First-principles data

Within ωB97M-V/SMD//B3LYP-D4 with no outer waters, the aqueous [Hf(C6H5O3)(OH)5]²⁻ ion (octahedral, singlet, ligand bound by 1 phenolic O; ligand, in any protonation state: maltolate) is found to have a Wiberg bond order from Hf to the ligand's phenolic O of 0.48, a minimum hafnium–hydroxide Wiberg bond index of 0.62 and a largest Wiberg index between hafnium and any coordinated OH⁻ of 0.69.